DFT results

Cu2CdIn2Se5 (Cm, No. 8), ε_biax = -0.8% in the (001) plane; DFT (r2SCAN); energy difference ΔE with respect to the unstrained lattice 0.676 meV/atom; average in-plane stress (tensile positive) -0.539 GPa
Ca2TeF2 (P-3m1, No. 164), ε_biax = -1% in the (11-20) plane; vdW-DF2; energy difference ΔE with respect to the unstrained lattice 1.452 meV/atom; average in-plane stress (tensile positive) -0.931 GPa